First-principles data

Formula, Symmetry, System, Theory, Remark, Result
orthorhombic Co2IrRu3Ti2, Pmm2, -, PBEsol, -, average DOS within approximately ±0.2 eV of the Fermi level 1.221 states/eV per atom; spin polarization P close to the Fermi level -3.37 %; largest local spin magnetic moment μ_spin 0.145 μB
1T-TaS2, P-3m1, -, LDA, -, average DOS within approximately ±0.2 eV of the Fermi level 0.497 states/eV per atom; ⟨vF⟩ 5.299 10⁵ m/s
BaAu4Bi4, I4/m, -, LDA, doubtful, average DOS within approximately ±0.2 eV of the Fermi level 0.378 states/eV per atom
tetragonal Ni2YP2, P4/nmm, -, PBEsol, -, average DOS within approximately ±0.2 eV of the Fermi level 0.331 states/eV per atom
tetragonal Cu2Ba2PSbF2, P4mm, on the lattice of Ba2Cu2AsSbF2, PBEsol, -, average DOS within approximately ±0.2 eV of the Fermi level 0.342 states/eV per atom
cubic FeCeSrBaO6, F-43m, -, TM, -, average DOS within approximately ±0.2 eV of the Fermi level 0.503 states/eV per atom; spin polarization P close to the Fermi level -100 %; largest local spin magnetic moment μ_spin 1.735 μB
orthorhombic IrBaO2, Cmcm, -, r2SCAN, -, average DOS within approximately ±0.2 eV of the Fermi level 0.406 states/eV per atom
cubic BiBa3O, Pm-3m, +2% biaxial strain in the (111) plane, vdW-DF3-opt1, -, average DOS within approximately ±0.2 eV of the Fermi level 0.542 states/eV per atom; energy difference ΔE with respect to the unstrained lattice 5.554 meV per atom; mean biaxial stress (tension positive) 1.446 GPa
monoclinic CdTi2Cl4, C2/m, on the lattice of Ti2CdBr4, LDA, -, average DOS within approximately ±0.2 eV of the Fermi level 0.405 states/eV per atom
cubic SnMg7, Fm-3m, "+3% biaxial strain in the (001) plane, other dimensions held", SCAN, -, average DOS within approximately ±0.2 eV of the Fermi level 0.387 states/eV per atom
monoclinic CuSiS2Se, C2/m, -, r2SCAN+rVV10, -, average DOS within approximately ±0.2 eV of the Fermi level 0.597 states/eV per atom
orthorhombic Pt4Mg2B, Cmmm, at 12 GPa, r2SCAN, -, average DOS within approximately ±0.2 eV of the Fermi level 0.271 states/eV per atom
cubic LaMg2Nd, Fm-3m, -, r2SCAN, not the ground state, average DOS within approximately ±0.2 eV of the Fermi level 2.807 states/eV per atom; ⟨vF⟩ 1.277 10⁵ m/s; spin polarization P close to the Fermi level 72.02 %; largest local spin magnetic moment μ_spin 3.254 μB
orthorhombic La3CaSe4, Cmmm, -, LDA+SOC, -, average DOS within approximately ±0.2 eV of the Fermi level 0.500 states/eV per atom
tetragonal Bi2CdPb2, I4/mmm, -, HSE06, doubtful: it relaxed to a cell whose proportions differ from the given one's by over 8%, average DOS within approximately ±0.2 eV of the Fermi level 0.352 states/eV per atom
indium(II) telluride-II, -, -2% uniaxial strain along [110], r2SCAN+D3(BJ), -, average DOS within approximately ±0.2 eV of the Fermi level 0.454 states/eV per atom; ⟨vF⟩ 9.912 10⁵ m/s; energy difference ΔE with respect to the unstrained lattice 2.221 meV per atom; tension-positive uniaxial stress -1.077 GPa
SeTe, C2/m, -, r2SCAN+D3(BJ), -, average DOS within approximately ±0.2 eV of the Fermi level 0.307 states/eV per atom
hexagonal CdAu5, P-62m, -, PBEsol, -, average DOS within approximately ±0.2 eV of the Fermi level 0.280 states/eV per atom
tetragonal InCoSc2, P4/mmm, -, MGGAC, -, average DOS within approximately ±0.2 eV of the Fermi level 0.432 states/eV per atom; ⟨vF⟩ 4.734 10⁵ m/s; spin polarization P close to the Fermi level -0.87 %; largest local spin magnetic moment μ_spin 1.471 μB
monoclinic ordered SnSi0.5Ge2.5C, Cm, -1% biaxial strain in the (001) plane, PBEsol, -, average DOS within approximately ±0.2 eV of the Fermi level 0.124 states/eV per atom; energy difference ΔE with respect to the unstrained lattice 1.822 meV per atom; mean biaxial stress (tension positive) -1.297 GPa
GaGeBi2, Fm-3m, -, PBEsol, doubtful, average DOS within approximately ±0.2 eV of the Fermi level 0.601 states/eV per atom; ⟨vF⟩ 9.837 10⁵ m/s
tetragonal Sc5PSe4, I4/m, +1.6% uniaxial strain along [100], r2SCAN, -, average DOS within approximately ±0.2 eV of the Fermi level 0.463 states/eV per atom; energy difference ΔE with respect to the unstrained lattice 1.964 meV per atom; tension-positive uniaxial stress 1.991 GPa
orthorhombic NiSi2P3, Imm2, "+3% uniaxial strain along [001], other dimensions held", rMS-RPBEl, -, average DOS within approximately ±0.2 eV of the Fermi level 0.206 states/eV per atom
LaRuPbSi, P21/m, -1% uniaxial strain along [010], mTASK, -, average DOS within approximately ±0.2 eV of the Fermi level 0.351 states/eV per atom
monoclinic ordered Ta0.5Nb1.5AsBi, Cm, -, LDA, -, average DOS within approximately ±0.2 eV of the Fermi level 0.294 states/eV per atom
hexagonal Bi5Ta3In, P6/mmm, -, rev-vdW-DF2, -, average DOS within approximately ±0.2 eV of the Fermi level 0.539 states/eV per atom
Fe7Co2, P-3m1, +0.5% biaxial strain in the (0001) plane, r2SCAN, -, average DOS within approximately ±0.2 eV of the Fermi level 0.328 states/eV per atom; spin polarization P close to the Fermi level -25.24 %; largest local spin magnetic moment μ_spin 2.832 μB
Mo4IrCoSi2, P-4m2, -, PBEsol, -, average DOS within approximately ±0.2 eV of the Fermi level 0.700 states/eV per atom; spin polarization P close to the Fermi level 40.28 %; Voigt–Reuss–Hill shear modulus 62.70 GPa; E_VRH 174.2 GPa; elastic modulus C11 351.4 GPa; elastic modulus C12 213.4 GPa
cubic Zn3PdBa, Pm-3m, -, HSE06, -, average DOS within approximately ±0.2 eV of the Fermi level 0.337 states/eV per atom
Co3CuIn2, P3m1, -, PBEsol, -, average DOS within approximately ±0.2 eV of the Fermi level 1.099 states/eV per atom; spin polarization P close to the Fermi level -65.61 %; largest local spin magnetic moment μ_spin 1.635 μB
tetragonal AlW6Mo, P4/mmm, -, OFR2, -, average DOS within approximately ±0.2 eV of the Fermi level 0.587 states/eV per atom
orthorhombic TaAl2C2, Immm, at 4.5 GPa, r2SCAN, -, average DOS within approximately ±0.2 eV of the Fermi level 0.335 states/eV per atom